{"formula": "RhIr4Ga5", "sg": "P4/mmm", "xc": "r²SCAN", "compression modulus [GPa]": 240}